Simulation summary

| formula | system | method | remark | result |
|---|---|---|---|---|
| Al(iPr-amd)(CH₃)₂* → Al(CH₃)₂* + iPr-amd* on Al/Ni-terminated NiAl(110) | iPr-amd: N,N'-diisopropylacetamidinate | harmonic transition-state theory on r²SCAN+rVV10//rev-vdW-DF2 | the same calculation in rev-vdW-DF2 missed its lab check on barriers | log10 of the reactive sticking coefficient at 300 °C -0.9 |
| reaction Rh(CH2CHCH2)(CO)2* → Rh(CO)2* + CH2CHCH2* on Si-terminated MnP-type RhSi(011) (axes b < a < c) precovered with 7.6 I per nm² | surface cell area 1.58 nm² | harmonic transition-state theory on optB88-vdW//rev-vdW-DF2 | the same calculation in rev-vdW-DF2 missed its lab check on clean surfaces' barriers; the surface itself rearranges; the layer rearranges into a higher form than its reference, and a lower one may exist; only an estimate, as no saddle converged; may be too fast, as any rise to the separated fragments isn't counted | log10 of the probability of reaction per impinging gas molecule at 300 °C, provided the layer does not block it -24.2 |
| HCOOH(ads) → HCO(ads) + OH(ads) on Ir(111) at an acac precoverage of 3.1 nm⁻² | 1.61 nm² cell, acac: acetylacetonate | harmonic transition-state theory on RPBE//rev-vdW-DF2 | the layer has a lower arrangement that the search missed; counts from the reactant's rearranged layer; the top may be too high, as its layer is in a higher form than the reactant's; the search may have missed a lower arrangement of the layer; any barrier to entering the layer is left out | log10 of the probability of reaction per impinging gas molecule at 300 °C, provided the layer does not block it -22.9 |
| the reaction Ru(acac)2(CO)2* → Ru(acac)(CO)2* + acac* on Al-terminated RuAl(100) precovered with 1.9 acac per nm² | 1.61 nm² cell, acac: acetylacetonate | harmonic transition-state theory on rev-vdW-DF2 | this method missed its lab check on clean surfaces' barriers; the barrier may be far too high, as the path may not begin at the reactant's lowest pose; any barrier to entering the layer is left out; may be too fast, as any rise to the separated fragments isn't counted | log10 of the probability of reaction per impinging gas molecule at 300 °C, provided the layer does not block it 0.0 |